Crystal & Space group & System & Method & Remark & Result \\
\hline
SrLaGa2 & P21/m & - & HSE06 & - & DOS near E_F (about ±0.2 eV) 0.463 states/eV per atom \\
Ti2Au (0 0 1) & I4/mmm & 16.7 Å film & HSE03 & - & DOS near E_F (about ±0.2 eV) 1.023 states/eV per atom \\
Ca2Fe2Ge2N & C2/m & (010) surface, 3.9 Å film & WC & - & DOS near E_F (about ±0.2 eV) 0.603 states/eV per atom \\
ordered Hf0.8Zr0.2Co (1 1 0) & P4/mmm & 6.6 Å film & r2SCAN & doubtful & DOS near E_F (about ±0.2 eV) 0.676 states/eV per atom \\
Mg2Y3 (1 1 0) & P4/mmm & 10.4 Å film & HSE06 & - & DOS near E_F (about ±0.2 eV) 0.920 states/eV per atom \\
NbRu5 & Cmmm & - & optB88-vdW & - & DOS near E_F (about ±0.2 eV) 1.062 states/eV per atom \\
Fe5Si & P4/mmm & - & HSEsol & - & DOS near E_F (about ±0.2 eV) 0.353 states/eV per atom; near-E_F spin polarization -35.92 %; largest on-site spin moment 3.030 μB \\
Y2Pd2Au (1 0 0) & P4/mbm & 7.4 Å film & HSE06 & doubtful & DOS near E_F (about ±0.2 eV) 0.356 states/eV per atom \\